DFT results

Within mTASK, chalcopyrite CdSiP₂ (-0.8% strain applied along the [110] axis) is found to have a mean electron mass of 0.34 m_e.

Within RPA@r2SCAN, Nb₃TiCN₃ (space group P3m1, No. 156) is found to have an energy of formation of -1.06 eV/atom.

GaPbInF₆ (space group P312, No. 149) was studied in SCAN+rVV10, where its calculated smallest direct gap equals 3.601 eV.

FePdSrP₂ (space group F222, No. 22) (keeping the SrPdFeAs₂ lattice) was studied in r²SCAN, where its density of states within about 0.4 eV of the Fermi level equals 0.427 states/eV per atom and its largest spin moment on one atom equals 2.731 μB.

Within r²SCAN, Ga₂Li₂SiS₆ (space group Cc, No. 9) is found to have a bulk modulus of 35 GPa.

MnCdSe₂ (space group R3m, No. 160) was studied in SevenNet-0+D3(BJ) (machine-learned potential) (remark: not the ground state), where its elastic constant C44 equals 9.39 GPa, its Poisson's ratio (Hill average) equals 0.405, its longitudinal speed of sound in a polycrystal equals 3.591 km/s, its transverse speed of sound in a polycrystal equals 1.434 km/s and its elastic Debye temperature equals 161.7 K.

Ni₂Pt₅Co₂Pd (space group P2/m, No. 10) was studied in HSE06, where its density of states within about 0.2 eV of the Fermi level equals 0.283 states/eV per atom, its spin polarisation near the Fermi level equals -6.07 % and its largest spin moment on one atom equals 2.469 μB.

rhombohedral WS₂ (+0.5% strain applied along the [11̄00] axis) was studied in r2SCAN+D3(BJ), where its energy relative to the unstrained cell equals 0.328 meV/atom and its uniaxial stress, positive in tension equals 1.187 GPa.